Calculated properties

Q: What does r2SCAN+rVV10 give for S0.62Sb0.38 glass (remark: this method failed its lab check; its conductivities tend to be low)?
A: The Allen-Feldman thermal conductivity (600 K) is 0.196 W/(m K).

Task: estimate the r2SCAN+rVV10 result for S0.38Se0.33Sb0.29 glass (remark: this method failed its lab check; its conductivities tend to be low).
Answer: Allen-Feldman thermal conductivity (600 K) 0.145 W/(m K)